* AgC6F5 (Cmcm), self-trapped electron: r2SCAN+rVV10 (remark: no self-trapped carrier was found) trapping energy 0.00 eV
* MgZn2O3 (Imm2), electron self-trapping: r2SCAN (remark: no self-trapped carrier was found) trapping energy 0.00 eV
* BaS2O7 (P-1), hole trapped by its own lattice distortion: r2SCAN trapping energy 1.37 eV, level energy relative to the VBM (E − E_VBM) 3.38 eV, lattice distortion energy 2.01 eV
* Aurivillius-phase Bi2W2O9 (Pbcn), hole trapped by its own lattice distortion: r2SCAN trapping energy 0.36 eV, level energy relative to the VBM (E − E_VBM) 1.02 eV, lattice distortion energy 0.66 eV, hopping activation energy Ea 0.11 eV